Simulation summary

| Crystal | Method | Remark | Result | lab value |
|---|---|---|---|---|
| trigonal HfSe₂(0001) covered by TiO₂(101) (I4₁/amd) | r2SCAN+rVV10 with HSE06 band edges | - | valence band offset of TiO₂ with respect to HfSe₂ -2.43 eV; conduction band offset of TiO₂ with respect to HfSe₂ 0.168 eV | - |
| rhombohedral KBrO₃(112̄0) covered by cubic Li₂Se(111) | r2SCAN+rVV10 with HSE06 band edges | - | valence band offset of Li₂Se with respect to KBrO₃ 2.30 eV; conduction band offset of Li₂Se with respect to KBrO₃ 1.19 eV | - |
| P42/nmc HfO2(001) on R-3c Ga2O3(0001) | r2SCAN+rVV10 with HSE06 band edges | - | valence band offset of HfO₂ with respect to Ga₂O₃ -0.929 eV; conduction band offset of HfO₂ with respect to Ga₂O₃ 0.741 eV | the interface of HfO2 with Ga2O3: valence band offset 0.5 eV (HfO2's edge is the higher, single crystal, HfO2 by ALD, XPS Kraut method), conduction band offset 1.3 eV (HfO2's edge is the higher, single crystal, HfO2 by ALD, XPS Kraut method) |
| orthorhombic SrGd₂O₄(100) covered by cubic SrF₂(111), coincidence cell 3 | r2SCAN+rVV10 with HSE06 band edges | 4f levels left out | valence band offset of SrF₂ with respect to SrGd₂O₄ -4.14 eV; conduction band offset of SrF₂ with respect to SrGd₂O₄ -0.157 eV | - |
| rhombohedral BiAlO₃(112̄0) covered by cubic CeO₂(110) | r2SCAN+rVV10 with HSE06 band edges | - | valence band offset of CeO₂ with respect to BiAlO₃ 0.331 eV; conduction band offset of CeO₂ with respect to BiAlO₃ 0.128 eV | - |
| monoclinic InTaO₄(010) covered by β-TeO₃(011̄2) | r2SCAN+rVV10 with HSE06 band edges | - | valence band offset of TeO₃ with respect to InTaO₄ -0.945 eV; conduction band offset of TeO₃ with respect to InTaO₄ -3.16 eV | - |
| Fm-3m LiCl(100) on Pmc21 ScAlN2(100) [wurtzite (11-20)], fit 3 | r2SCAN+rVV10 with HSE06 band edges | - | valence band offset of LiCl with respect to ScAlN₂ -3.59 eV; conduction band offset of LiCl with respect to ScAlN₂ 0.0969 eV | - |
| orthorhombic BaZnF₄(110) covered by fluorite-type HgF₂(110) | r2SCAN+rVV10 with HSE06 band edges | - | valence band offset of HgF₂ with respect to BaZnF₄ -0.484 eV; conduction band offset of HgF₂ with respect to BaZnF₄ -5.17 eV | - |
| cubic BaTe(100) covered by cubic NaCl(100) | r2SCAN+rVV10 with HSE06 band edges | - | valence band offset of NaCl with respect to BaTe -3.43 eV; conduction band offset of NaCl with respect to BaTe 1.21 eV | - |
| tetragonal AlGaAs₂(001) [zincblende (100)] covered by cubic NaCl(100) | r2SCAN+rVV10 with HSE06 band edges | - | valence band offset of NaCl with respect to AlGaAs₂ -3.46 eV; conduction band offset of NaCl with respect to AlGaAs₂ 1.47 eV | - |
| tetragonal Sm₂O₂Te(102) covered by cubic BaO(100) | r2SCAN+rVV10 with HSE06 band edges | 4f levels left out | valence band offset of BaO with respect to Sm₂O₂Te -1.65 eV; conduction band offset of BaO with respect to Sm₂O₂Te -0.446 eV | - |
| 4H SiC(112̄0) covered by cubic Lu₂O₃(100) | r2SCAN+rVV10 with HSE06 band edges | - | valence band offset of Lu₂O₃ with respect to SiC -1.75 eV; conduction band offset of Lu₂O₃ with respect to SiC 0.823 eV | - |